Simulation summary

When ZnGd3O (R-3m, No. 166) is calculated with SevenNet-0 (machine-learned potential), the ΘD (elastic) is 251.3 K.
We ran r²SCAN+SOC on PdSe2 (Pnnm, No. 58) (at the lattice parameters of NiSe2) and found that its density of electronic states g(E) within roughly 0.2 eV on either side of the Fermi level is 0.519 states/eV per atom.
Experimentally, Fe3Si (Fm-3m) has a formation enthalpy of -93.8 kJ/mol (298 K). We ran RPA@PBEsol on D03 Fe3Si (remark: doubtful: it includes the strain energy of another functional's geometry) and found that its E_form is -0.2 eV/atom.
When Nb8Au (I4/mmm) (+2% biaxial strain in the (001) plane, other dimensions held) is calculated with HSE, the density of electronic states g(E) within roughly 0.2 eV on either side of the Fermi level is 0.736 states/eV per atom, the energy difference ΔE with respect to the unstrained lattice is 17.54 meV per atom and the mean biaxial stress (tension positive) is 7.540 GPa.
We ran MACE-MPA-0 (machine-learned potential) on Cs2RuI6 (Fm-3m, No. 225) and found that its lowest ω_opt(Γ) (< 0 if imaginary) is 15.46 cm^-1.
We ran HSE on WMoRuCo5 (C2) (-1.6% uniaxial strain along [010]) and found that its mean atomic volume is 11 Å3/atom.
We ran HSE06+D3(BJ) on Ti2Ta2S5Se3 (P3m1, No. 156) (under 3 GPa) and found that its calculated energy band gap is 0.0 eV.
When Hf3MnPd12 (P4/mmm, No. 123) (under +4.5% shear between [001] and [110]) is calculated with LDA, the calculated energy band gap is 0.0 eV.
We ran r²SCAN on La3Ni2Sn7 (Cmmm, No. 65) (-2.4% [010] uniaxial strain, lateral dimensions fixed) and found that its average distance from each atom to its closest neighbor is 2.778 Å, its minimum first-shell distance around La is 3.273 Å and its longest La bond length in the first coordination shell is 3.624 Å.
When LaAuCuGa2 (P4/nmm, No. 129) is calculated with r²SCAN, the density of electronic states g(E) within roughly 0.2 eV on either side of the Fermi level is 0.533 states/eV per atom.
We ran r²SCAN on Ir4CoAl5 (P4/mmm, No. 123) (-1.2% equibiaxial strain in (001)) and found that its mean atomic volume is 13 Å3/atom.
We ran rev-vdW-DF2 on Mo2SSe3 (P3m1, No. 156) and found that its calculated energy band gap is 0.7 eV.
We ran optB88-vdW on Lu2MoWN6 (R3, No. 146) (remark: doubtful: it includes the strain energy of another functional's geometry) and found that its E_form is -1.4 eV/atom.
When CoNiP (P4/nmm) (+1.5% biaxial strain in the (100) plane) is calculated with OFR2, the mean atomic volume is 11 Å3/atom.
We ran HSE on Rb2AgLuF6 (Fm-3m, No. 225) and found that its calculated energy band gap is 4.7 eV.
We ran GGA-PBEsol on Au2Sn3Pb (Pn-3m, No. 224) and found that its lowest ω_opt(Γ) (< 0 if imaginary) is 30.03 cm^-1.
We ran mBJ on Cd2SSe (R-3m) (+4.5% shear strain between [1-100] and [11-20]) and found that its calculated energy band gap is 0.9 eV.
We ran r²SCAN on Lu2SSe2 (Immm, No. 71) and found that its harmonic average of the effective mass of holes over crystal directions is 0.381 m_e.
When Co2LiSi (Fm-3m, No. 225) is calculated with LDA, the mean atomic volume is 10 Å3/atom.
We ran revM06 on SiBr4 (I-43m, No. 217) (under 0.5 GPa) and found that its calculated direct gap Eg,dir is 7.237 eV.
When Hf2ZrCo (Cmc21, No. 36) (-2.4% [100] uniaxial strain, lateral dimensions fixed) is calculated with r²SCAN+rVV10, the density of electronic states g(E) within roughly 0.2 eV on either side of the Fermi level is 1.094 states/eV per atom.
When TlC4O2F2 (P-1, No. 2) (uniaxial [010] strain of +0.75%) is calculated with HSE (remark: doubtful: it relaxed to a cell whose proportions differ from the given one's by over 8%), the calculated direct gap Eg,dir is 4.592 eV, the energy difference ΔE with respect to the unstrained lattice is 0.044 meV per atom and the uniaxial tensile stress (negative in compression) is 0.005 GPa.
We ran PET-OMAD-S (machine-learned potential) on Lu2C2N4O (C2/c, No. 15) (-0.5% equibiaxial strain in (001)) and found that its mean atomic volume is 11 Å3/atom.
In experiments on MnSi (P213), the band gap is 0 eV (a metal, no gap). We ran PBEsol+SOC on B20 MnSi (P213) and found that its calculated energy band gap is 0.0 eV.